(11-20)-oriented trigonal Mo2 N4 Ti1 V1 surface (No. 156), 5.6 Å slab / MACE-MPA-0 (machine-learned potential) / surface energy 1.8 J/m²
rhombohedral Be1 Br3 Cs1 (No. 160) / DFT-HSE06 / theoretical widest gap near the Fermi level 5.527 eV / theoretical gap between filled and empty levels 5.527 eV
C14 Laves phase ScTc2, neutral missing Tc atom (6-fold site), 36-site supercell, μ_Sc at the Sc-rich limit / r2SCAN+SOC (remark: doubtful: it includes the strain energy of another functional's geometry) / defect formation energy 2.3 eV
trigonal As1 In6 N5 (No. 157), neutral As interstitial, vs. pure elements, 36 atoms/cell / DFT-HSE06 / defect formation energy 3.9 eV
(010)-oriented orthorhombic Ba2 In1 surface (No. 62), 11.7 Å slab / DFT-r2SCAN / work function 2.5 eV
tetragonal Bi1 Ga1 Ge2 (No. 122) / DFT-r2SCAN / density of states within about 0.2 eV of the Fermi level 0.071 states/eV per atom
monoclinic Cd3 O7 Zn4 (No. 8) / DFT (LDA) / theoretical gap between filled and empty levels 0.059 eV
silver, substitutional Gd dopant, 1-in-27 replacement / SOGGA (remark: doubtful) / density of states within about 0.4 eV of the Fermi level 0.339 states/eV per atom / spin polarisation near the Fermi level -15.98 %
(11-20)-oriented hexagonal cesium vanadium trichloride surface (No. 194), 7.2 Å slab / r2SCAN+rVV10 (remark: not the ground state) / net moment 0.6 μB per atom
delafossite SmCuO2 / DFT-PBEsol / lattice constant a 3.638 Å / lattice constant c 16.81 Å / density 6.355 g/cm³ / mean distance to the nearest neighbour 1.925 Å / shortest distance between two atoms 1.789 Å [experiment: a = 3.663, c = 17.078 Å (delafossite)]
LiAlSiGeO6 (P2) / DFT (LDA) / volume 14 Å³ per atom
(11-20)-oriented rhombohedral F6 Ru1 Tl1 surface (No. 166), 7.7 Å slab / HISS / ionization potential 10.2 eV
rhombohedral I3 In1 Sn1 (No. 148) / DFT-HSE06 / energy of formation -0.6 eV per atom
Nb5Se4 (I4/m), (101) surface, 9.7 Å film / DFT-HSE06 (remark: doubtful: it includes the strain energy of another functional's geometry) / surface energy 1.4 J/m²
cubic B1 Co6 Ta2 (No. 225), substitutional C impurity at the B site, 1-in-4 replacement / r2SCAN+rVV10 / substitution energy 0.7 eV
AgCd2GaSe4 (Cm), (010) surface, 10.4 Å film / TM (remark: doubtful: it includes the strain energy of another functional's geometry) / surface energy 0.3 J/m²
(110)-oriented tetragonal magnesium cyanamide surface (No. 122), 12.6 Å slab / vdW-DF2 (remark: doubtful: it includes the strain energy of another functional's geometry) / surface energy 0.6 J/m²
(100)-oriented tetragonal Ba3 Sn2 surface (No. 96), 9.8 Å slab / DFT-PBEsol / surface energy 0.6 J/m²
hexagonal Al1 Co3 Sc2 (No. 194) / r2SCAN-L / density of states within about 0.4 eV of the Fermi level 1.162 states/eV per atom
(010)-oriented monoclinic Hf1 Ni1 Si2 Ta1 surface (No. 12), 3.8 Å slab / DFT (LDA) / work function 4.4 eV
(010)-oriented monoclinic ordered Mg0.25Cd0.75Te surface (No. 8), 4.6 Å slab / DFT-HSE06 / theoretical band gap 3.2 eV
rhombohedral Ge3 Hf1 N8 Si2 (No. 160), neutral missing Si atom (6-fold site), cell size N_atoms = 28 / DFT (LDA) / net spin moment of the cell 0.024 μB / largest spin moment on one atom 0.030 μB
hexagonal Bi2 Ga1 Ta3 Zr3 (No. 189) / DFT-PBEsol (remark: doubtful: the cell's symmetry or starting geometry may have kept it from a lower structure) / energy of formation -0.2 eV per atom
orthorhombic Ag1 Mo1 Ru5 W1 (No. 38) / HISS / density of states within about 0.4 eV of the Fermi level 0.408 states/eV per atom
tetragonal Al1 C1 Sc2 Y1 (No. 123), substitutional Lu impurity at the Y site, 1-in-8 replacement / DFT-PBEsol (remark: doubtful: the average over energy may be far from the value at the Fermi level itself, and can even change the other way) / density of states within about 0.4 eV of the Fermi level 0.452 states/eV per atom
tetragonal Hf1 Zn3 Zr12 (No. 123), neutral Zr-on-Zn antisite (site 1 of 2), cell size N_atoms = 32 / DFT-r2SCAN (remark: doubtful: the cell, or its vacuum, may be too small for this result) / mean outward shift of the defect site's first shell of neighbours 0.042 Å
rhombohedral Au1 In1 La1 Pd1 (No. 160) / SOGGA / density of states within about 0.4 eV of the Fermi level 0.570 states/eV per atom
tetragonal Al11 Ti4 Zn1 (No. 99), substitutional Cd impurity at the Al site (site 4 of 7), 9.09% Cd doping / DFT-HSE06 / density of states within about 0.4 eV of the Fermi level 0.310 states/eV per atom
tetragonal ordered Hf0.875Ti0.125C (No. 123), substitutional P impurity at the C site (site 1 of 4), 1-in-16 replacement / r2SCAN+SOC (remark: doubtful: it includes the strain energy of another functional's geometry) / substitution energy 0.8 eV
TaNb11, (001) film, about 15 Å thick / vdW-DF3-opt1 / density of states within about 0.2 eV of the Fermi level 1.160 states/eV per atom
Mg8Bi (I4/mmm), (110) surface, 13.7 Å film / optB86b-vdW (remark: doubtful: it includes the strain energy of another functional's geometry) / surface energy 0.8 J/m²
(010)-oriented monoclinic Cl2 Hg1 O2 Pb2 surface (No. 12), 3.9 Å slab / SevenNet-l3i5 (machine-learned potential) / surface energy 0.2 J/m²